First-principles data

Compound; Symmetry; System; Method; Remark; Result
ZnAu₄Ge; Fddd; (100) facet, 9.4 Å slab; GGA-PBEsol; -; work function 4.70 eV
dititanium nitride; P3̄m1; Se incorporated on the N sublattice (Se_N), 1 out of 9; HSE; -; average DOS within approximately ±0.4 eV of the Fermi level 0.435 states/eV per atom
CuAg₃; P4/nmm; (100) facet, 8.5 Å slab; GGA-PBEsol; -; theoretical energy gap 0.00 eV
ZnPd₂LaMg; I4̄m2; neutral Mg-on-Zn antisite (Mg_Zn), 25-atom simulation cell, with respect to the elemental phases; r2SCAN+SOC; doubtful: it includes the strain energy of another functional's geometry; formation energy 0.09 eV
Ti5GeSi2; Fmmm; neutral N interstitial, 32-atom cell; r²SCAN; -; largest displacement of a host atom 0.136 Å
Pd₂Y₇Se₂; Imm2; -; GGA-PBEsol; -; volume 24.6 A^3/atom
PdMg₅; P31m; neutral Mg-on-Pd antisite (Mg_Pd), 72-atom host supercell, Mg-rich regime; GGA-PBEsol; -; formation energy 0.05 eV
Ta3W5; Im-3m; neutral W-on-Ta antisite, 32-atom cell, W-rich; HSE; doubtful: it includes the strain energy of another functional's geometry; formation energy -0.24 eV